First-principles data

Task: estimate the hybrid DFT (HSE06) result for the (110) surface of Sc5CoGa4 (space group P4/mmm) (9.1 Å film).
Answer: magnetic moment 0.02 μB/atom

Task: estimate the vdW-DF-C09 result for Au substituting for As in Cu3AsS4 (space group P-43m) (1 in 4).
Answer: N(E) within ~0.4 eV of E_F 0.515 states/eV per atom

Task: estimate the DFT (r2SCAN) result for a neutral V vacancy in RbVN2 (space group Fd-3m) (32-atom cell, from the pure elements).
Answer: formation enthalpy 12.14 eV

Task: estimate the DFT (PBEsol) result for a neutral S_{Hg} center (next to 2 Cl) in monoclinic K₂Hg₂SO₃Cl₄ (space group P2₁/m) (supercell size: 24 atoms) (remark: doubtful: the moment doesn't fit the electron count, so bands are partly filled on this k-mesh).
Answer: total magnetization of the cell 1.5 μB and largest on-site spin moment 0.646 μB

Task: estimate the hybrid DFT (HSE06) result for a neutral Pd_{Ga} center (4-fold site) in rhombohedral BaPtPd₂Ga₄ (space group R-3m) (pure-element reservoirs, 32-atom supercell) (remark: doubtful: it includes the strain energy of another functional's geometry).
Answer: formation enthalpy 0.22 eV

Q: What does DFT-LDA give for the (101) surface of AgAl8 (space group I4/mmm) (10.9 Å film)?
A: The N(E) within ~0.2 eV of E_F is 0.458 states/eV per atom.

Task: estimate the DFT-LDA result for Sn substituting for Co in C15 NbCo2 (space group Fd-3m) (1 in 16) (remark: doubtful: it includes the strain energy of another functional's geometry).
Answer: substitution energy 0.67 eV

Task: estimate the hybrid DFT (HSE06) result for a neutral V_{Si} center (site 4 of 4) in monoclinic ordered Ge₀.₇₅Si₀.₂₅ (space group Pm) (supercell size: 64 atoms).
Answer: computed widest band gap in the vicinity of the Fermi level 0.315 eV and computed gap between the highest occupied and lowest unoccupied levels 0.000 eV

Task: estimate the DFT-LDA result for a neutral V_{P} center (site 1 of 7) in rhombohedral InGa₄Al₂P₇ (space group R3m) (supercell size: 42 atoms) (remark: doubtful).
Answer: total magnetization of the cell 0.249 μB and largest on-site spin moment 0.052 μB

Q: What does PET-OMat-S (machine-learned potential) give for GaAl3N2Sb2 (space group Cmm2)?
A: The mean atomic volume is 19.2 Å3/atom.

Task: estimate the hybrid DFT (HSE06) result for orthorhombic KTlSe₃(110) (space group Cmc2₁) (12.0 Å thick).
Answer: surface energy 0.13 J/m^2

Task: estimate the BEEF-vdW result for tetragonal MgNb₂Rh₃(110) (space group P4/mmm) (8.3 Å thick).
Answer: E_vac − E_F 4.54 eV

Task: estimate the DFT (r2SCAN) result for the (10-10) surface of In2Sn7 (space group P-31m) (14.8 Å film).
Answer: N(E) within ~0.2 eV of E_F 0.456 states/eV per atom

Q: What does MACE-MPA-0 (machine-learned potential) give for a neutral Seᵢ center in monoclinic CaMg₅Se₆ (space group C2/m) (pure-element reservoirs, 36-atom supercell)?
A: The formation enthalpy is 1.77 eV.

Q: What does vdW-DF2 give for the (110) surface of Ag2PdSnF8 (space group P-1) (3.7 Å film)?
A: The conduction band minimum below the vacuum level is 5.77 eV.

Q: What does DFT (PBEsol) give for Y3FeAg (space group P21/m)?
A: The mean atomic volume is 23.7 Å3/atom.